Computed values

formula, space group, case, theory, remark, result
BaAu2SiS4, I222, at 300 K, r2SCAN+rVV10, -, median heat-carrier speed in the least thermally conductive direction 0.88 km/s; τ_median of heat carriers along the axis of smallest κ 15 ps
tetragonal YbOBr (ytterbium oxide bromide), "P4/nmm, tetragonal", at 600 kelvin, r2SCAN+rVV10, -, median speed of heat-carrying phonons along the highest-κ direction 1.9 km/s; median heat-carrier lifetime in the most thermally conductive direction 2.2 ps
haydeeite (Cu3MgO6H6Cl2), -, at 300 kelvin, r2SCAN+rVV10, -, median heat-carrier speed in the least thermally conductive direction 1.9 km/s; τ_median of heat carriers along the axis of smallest κ 12 ps
monoclinic Bi2Te2S, "P2_1/m, monoclinic", at 300 kelvin, r2SCAN+rVV10, -, median heat-carrier speed in the least thermally conductive direction 0.94 km/s; τ_median of heat carriers along the axis of smallest κ 7.7 ps
orthorhombic Ta2Sb2S7, "Imm2, orthorhombic", at 300 kelvin, r2SCAN+rVV10, -, median heat-carrier speed in the least thermally conductive direction 1.4 km/s; τ_median of heat carriers along the axis of smallest κ 65 ps
triclinic SiAsS, "P-1, triclinic", at 300 kelvin, r2SCAN+rVV10, -, median heat-carrier speed in the least thermally conductive direction 1.1 km/s; τ_median of heat carriers along the axis of smallest κ 20 ps
Mn2HfSe6, C2/m, at 300 K, r2SCAN+rVV10, -, median heat-carrier speed in the least thermally conductive direction 1.2 km/s; τ_median of heat carriers along the axis of smallest κ 64 ps
CrBr2, C2/m, at 300 K, r2SCAN+U+rVV10, -, median heat-carrier speed in the least thermally conductive direction 0.88 km/s; τ_median of heat carriers along the axis of smallest κ 17 ps
tetragonal Bi2YO4Cl, "P4/mmm, tetragonal", at 600 kelvin, DFT-r2SCAN, -, median speed of heat-carrying phonons along the highest-κ direction 2.1 km/s; median heat-carrier lifetime in the most thermally conductive direction 5.1 ps
tetragonal Mn3Sr4O8Cl2, "I4/mmm, tetragonal", at 600 kelvin, r2SCAN+U+rVV10, -, median heat-carrier speed in the least thermally conductive direction 1.9 km/s; τ_median of heat carriers along the axis of smallest κ 4.8 ps
AlSiO4H phase Egg, -, at 300 kelvin, DFT-r2SCAN, -, median heat-carrier speed in the least thermally conductive direction 3.3 km/s; τ_median of heat carriers along the axis of smallest κ 4.2 ps
tetragonal AgThPO, "P4/nmm, tetragonal", at 300 kelvin, DFT-r2SCAN, "These force constants put the top of the spectrum at 499 cm⁻¹, where frozen waves give 563, so the fit is doubtful", median speed of heat-carrying phonons along the highest-κ direction 1.8 km/s; median heat-carrier lifetime in the most thermally conductive direction 6.0 ps
tetragonal MnNaP, "P4/nmm, tetragonal", at 600 kelvin, DFT-r2SCAN, -, median speed of heat-carrying phonons along the highest-κ direction 2.4 km/s; median heat-carrier lifetime in the most thermally conductive direction 3.9 ps
orthorhombic WNbSr2N5, "Cmc2_1, orthorhombic", at 300 kelvin, DFT-r2SCAN, -, median heat-carrier speed in the least thermally conductive direction 2.1 km/s; τ_median of heat carriers along the axis of smallest κ 12 ps
monoclinic V2CrKO7, "P2/c, monoclinic", at 600 kelvin, r2SCAN+U, -, median speed of heat-carrying phonons along the highest-κ direction 2.6 km/s; median heat-carrier lifetime in the most thermally conductive direction 1.9 ps
orthorhombic Pd3K2S4, "Fddd, orthorhombic", at 300 kelvin, DFT-r2SCAN, -, median speed of heat-carrying phonons along the highest-κ direction 1.4 km/s; median heat-carrier lifetime in the most thermally conductive direction 3.5 ps
orthorhombic InYBa2O5, "Cmc2_1, orthorhombic", at 300 kelvin, DFT-r2SCAN, -, median heat-carrier speed in the least thermally conductive direction 1.7 km/s; τ_median of heat carriers along the axis of smallest κ 8.7 ps
As2Te5, C2/m, at 600 K, r2SCAN+rVV10, -, median heat-carrier speed in the least thermally conductive direction 0.75 km/s; τ_median of heat carriers along the axis of smallest κ 4.5 ps
monoclinic GeTe2O6, "P2_1/c, monoclinic", at 600 kelvin, DFT-r2SCAN, -, median speed of heat-carrying phonons along the highest-κ direction 2.0 km/s; median heat-carrier lifetime in the most thermally conductive direction 8.5 ps
rhombohedral In4HgP4S, "R3m, rhombohedral", at 300 kelvin, r2SCAN+rVV10, -, median heat-carrier speed in the least thermally conductive direction 1.5 km/s; τ_median of heat carriers along the axis of smallest κ 14 ps
Sr2BiVO6, Cmc21, at 300 K, DFT-r2SCAN, -, median heat-carrier speed in the least thermally conductive direction 1.4 km/s; τ_median of heat carriers along the axis of smallest κ 5.6 ps
MoI3, P63/mcm, at 600 K, r2SCAN+U+rVV10, -, median speed of heat-carrying phonons along the highest-κ direction 2.0 km/s; median heat-carrier lifetime in the most thermally conductive direction 5.1 ps
orthorhombic AlBiSr2Se5, "Cmc2_1, orthorhombic", at 300 kelvin, r2SCAN+rVV10, -, median heat-carrier speed in the least thermally conductive direction 1.4 km/s; τ_median of heat carriers along the axis of smallest κ 17 ps
trigonal IrPtZnO6, "P-31c, trigonal", at 300 kelvin, DFT-r2SCAN, -, median speed of heat-carrying phonons along the highest-κ direction 2.1 km/s; median heat-carrier lifetime in the most thermally conductive direction 9.2 ps
monoclinic Ba(IO3)2 (barium iodate), "C2/c, monoclinic", at 300 kelvin, DFT-r2SCAN, -, median speed of heat-carrying phonons along the highest-κ direction 1.5 km/s; median heat-carrier lifetime in the most thermally conductive direction 5.6 ps
monoclinic AuAgS4, "P2/c, monoclinic", at 300 kelvin, DFT-r2SCAN, -, median heat-carrier speed in the least thermally conductive direction 1.2 km/s; τ_median of heat carriers along the axis of smallest κ 36 ps
monoclinic Cu2AsO4Cl, "P2_1/m, monoclinic", at 600 kelvin, DFT-r2SCAN, -, median heat-carrier speed in the least thermally conductive direction 1.6 km/s; τ_median of heat carriers along the axis of smallest κ 3.2 ps
HfNF, P21/c, at 600 K, DFT-r2SCAN, -, median speed of heat-carrying phonons along the highest-κ direction 3.0 km/s; median heat-carrier lifetime in the most thermally conductive direction 0.71 ps
monoclinic AlYSe3, "Pm, monoclinic", at 600 kelvin, r2SCAN+rVV10, -, median speed of heat-carrying phonons along the highest-κ direction 1.4 km/s; median heat-carrier lifetime in the most thermally conductive direction 2.2 ps
orthorhombic PbS (lead sulphide), "Pnma, orthorhombic", at 300 kelvin, r2SCAN+rVV10, -, median heat-carrier speed in the least thermally conductive direction 0.82 km/s; τ_median of heat carriers along the axis of smallest κ 9.8 ps
rhombohedral MgIn2Te4 (magnesium indium telluride), "R-3m, rhombohedral", at 300 kelvin, r2SCAN+rVV10, -, median speed of heat-carrying phonons along the highest-κ direction 1.2 km/s; median heat-carrier lifetime in the most thermally conductive direction 22 ps
RbMg4Sb3, P4/mmm, at 300 K, r2SCAN+rVV10, -, median heat-carrier speed in the least thermally conductive direction 1.4 km/s; τ_median of heat carriers along the axis of smallest κ 30 ps